DFT results

PET-OMat-S (machine-learned potential) run on monoclinic Cs4V2S5 (Cm, no. 8), biaxial ε_∥ = -2.4%, (010) plane finished: E(ε) − E(0) = 2.923 meV per atom, average in-plane normal stress (+ tensile, − compressive) = -0.418 GPa
r2SCAN0+D4 run on rhombohedral NaNdS2 (R-3m, no. 166), biaxial ε_∥ = +0.5%, (0001) plane finished: theoretical electronic band gap = 4.14 eV
PBE0@PBE run on SnGe2N4 (P21/m), -1.5% biaxial strain in the (100) plane, other dimensions held finished: theoretical direct band gap = 3.499 eV
GGA-PBE run on tetragonal NaAlTe2 (I4/mcm, no. 140) (remark: doubtful) finished: reciprocal of the direction-averaged inverse hole effective mass = 0.728 m_e